Computed values

* magnesium silicon arsenide (MgSiAs$_2$) (space group #156): PET-OMat-S (machine-learned potential) bulk modulus B$_0$ 49 GPa
* thallium gallium ditelluride (TlGaTe$_2$) (space group #140): PET-OMat-S (machine-learned potential) bulk modulus B$_0$ 20 GPa
* In$_5$GaP$_6$ (space group #157): PET-OMAD-S (machine-learned potential) bulk modulus B$_0$ 66 GPa
* ordered Al$_{0.5}$Ga$_{0.5}$As$_{0.5}$Sb$_{0.5}$ (space group #6): PBE bulk modulus B$_0$ 53 GPa
* Si4Sn3Ge (space group Fmm2): PBE bulk modulus B$_0$ 58 GPa
* SiGe$_2$C$_5$ (space group #121): PET-OMat-S (machine-learned potential) bulk modulus B$_0$ 222 GPa
* ordered InP$_{0.75}$Sb$_{0.25}$ (space group #121): MACE-MPA-0 (machine-learned potential) bulk modulus B$_0$ 60 GPa
* MoCrC$_2$ (space group #164): SevenNet-0 (machine-learned potential) bulk modulus B$_0$ 258 GPa
* ordered OsRuGe$_{0.5}$Sn$_{1.5}$ (space group #1): MACE-MPA-0 (machine-learned potential) bulk modulus B$_0$ 160 GPa
* CoPd2Ni (space group Pmm2): PBEsol bulk modulus B$_0$ 211 GPa
* RbFe2Bi2 (space group I4/mmm): PBEsol bulk modulus B$_0$ 44 GPa
* B$_6$PN$_5$ (space group #157): PBEsol bulk modulus B$_0$ 319 GPa
* Fe$_5$Co$_2$MnPtNi (space group #6): MACE-MPA-0 (machine-learned potential) bulk modulus B$_0$ 167 GPa
* ScInAl2O6 (space group R3): SevenNet-l3i5 (machine-learned potential) bulk modulus B$_0$ 193 GPa
* Hf$_2$NbMo$_3$N$_6$ (space group #189): PET-OMat-S (machine-learned potential) bulk modulus B$_0$ 312 GPa
* rock salt germanium carbide (space group #225): MACE-MPA-0 (machine-learned potential) bulk modulus B$_0$ 169 GPa
* ordered MgSn$_{0.25}$Si$_{0.25}$Ge$_{0.5}$O$_3$ (space group #1): SevenNet-l3i5 (machine-learned potential) bulk modulus B$_0$ 108 GPa
* Ni3Sn3Bi (space group Cm): MACE-MPA-0 (machine-learned potential) bulk modulus B$_0$ 91 GPa
* PbSnSSe (space group R3m): PET-OMat-S (machine-learned potential) bulk modulus B$_0$ 38 GPa
* In3GaN4 (space group Pm): PET-MAD-S 1.6 (machine-learned potential) bulk modulus B$_0$ 149 GPa
* ordered Ga$_{0.5}$AlIn$_{0.5}$O$_3$ (space group #146): PBEsol bulk modulus B$_0$ 211 GPa
* chalcopyrite zinc germanium diarsenide (space group #122): PET-OMAD-S+D3(BJ) (machine-learned potential) bulk modulus B$_0$ 70 GPa
* In5AlP6 (space group Pmm2): PET-OMat-S (machine-learned potential) bulk modulus B$_0$ 62 GPa
* ZnInGaTe$_4$ (space group #82): PET-OMAD-S (machine-learned potential) bulk modulus B$_0$ 36 GPa